According to r²SCAN, Ba2Sc2(B2O5)(BO3)2 (C2/c) has a rms displacement along one axis at 298 K (Ba) of 0.099 Å, a rms displacement along one axis at 298 K (Sc) of 0.078 Å, a rms displacement along one axis at 298 K (B) of 0.081 Å and a rms displacement along one axis at 298 K (O) of 0.105 Å.
According to r²SCAN, Zn4P6N12S (I-43m) has a rms displacement along one axis at 298 K (Zn) of 0.073 Å, a rms displacement along one axis at 298 K (P) of 0.052 Å, a rms displacement along one axis at 298 K (N) of 0.066 Å and a rms displacement along one axis at 298 K (S) of 0.074 Å.
At the r²SCAN level, ZnInON (Pmc2_1) shows a rms displacement along one axis at 298 K (Zn) of 0.085 Å, a rms displacement along one axis at 298 K (In) of 0.080 Å, a rms displacement along one axis at 298 K (O) of 0.083 Å and a rms displacement along one axis at 298 K (N) of 0.084 Å.
According to r²SCAN, LiSrC3O3N3 (C2/c) has a rms displacement along one axis at 298 K (Li) of 0.116 Å, a rms displacement along one axis at 298 K (Sr) of 0.095 Å, a rms displacement along one axis at 298 K (C) of 0.088 Å, a rms displacement along one axis at 298 K (O) of 0.107 Å and a rms displacement along one axis at 298 K (N) of 0.097 Å.
According to r²SCAN, CuAlF6 (R-3) has a rms displacement along one axis at 298 K (Cu) of 0.062 Å, a rms displacement along one axis at 298 K (Al) of 0.065 Å and a rms displacement along one axis at 298 K (F) of 0.088 Å.
According to r2SCAN+U, Ti2V4O9 (P-3c1) has a rms displacement along one axis at 298 K (Ti) of 0.061 Å, a rms displacement along one axis at 298 K (V) of 0.058 Å and a rms displacement along one axis at 298 K (O) of 0.069 Å.
According to r2SCAN+rVV10, P (P-3m1) has a rms displacement along one axis at 298 K (P) of 0.117 Å.
At the r2SCAN+rVV10 level, Nd3Au3Bi4 (I-43d) shows a rms displacement along one axis at 298 K (Nd) of 0.093 Å, a rms displacement along one axis at 298 K (Au) of 0.100 Å and a rms displacement along one axis at 298 K (Bi) of 0.087 Å.
At the r²SCAN level, spinel HgAl2S4 shows a rms displacement along one axis at 298 K (Hg) of 0.113 Å, a rms displacement along one axis at 298 K (Al) of 0.093 Å and a rms displacement along one axis at 298 K (S) of 0.086 Å.
At the r²SCAN level, LiPrO2 (P2_1/c) shows a rms displacement along one axis at 298 K (Li) of 0.119 Å, a rms displacement along one axis at 298 K (Pr) of 0.065 Å and a rms displacement along one axis at 298 K (O) of 0.080 Å.
According to r²SCAN, NiAs-type AlAs (P6_3/mmc) has a rms displacement along one axis at 298 K (Al) of 0.099 Å and a rms displacement along one axis at 298 K (As) of 0.083 Å.
At the r²SCAN level, alpha-Sr2V2O7 (P-1) shows a rms displacement along one axis at 298 K (Sr) of 0.103 Å, a rms displacement along one axis at 298 K (V) of 0.087 Å and a rms displacement along one axis at 298 K (O) of 0.115 Å.
At the r2SCAN+rVV10 level, Sr2AuSb (Fm-3m) shows a rms displacement along one axis at 298 K (Sr) of 0.112 Å, a rms displacement along one axis at 298 K (Au) of 0.174 Å and a rms displacement along one axis at 298 K (Sb) of 0.105 Å.
At the r²SCAN level, Li3AmSb2 (P-3m1) shows a rms displacement along one axis at 298 K (Li) of 0.148 Å, a rms displacement along one axis at 298 K (Am) of 0.093 Å and a rms displacement along one axis at 298 K (Sb) of 0.099 Å.
According to r²SCAN, Hf3GaC (Cmcm) has a rms displacement along one axis at 298 K (Hf) of 0.060 Å, a rms displacement along one axis at 298 K (Ga) of 0.074 Å and a rms displacement along one axis at 298 K (C) of 0.065 Å.
According to r²SCAN, LaScGe (I4/mmm) has a rms displacement along one axis at 298 K (La) of 0.086 Å, a rms displacement along one axis at 298 K (Sc) of 0.098 Å and a rms displacement along one axis at 298 K (Ge) of 0.087 Å.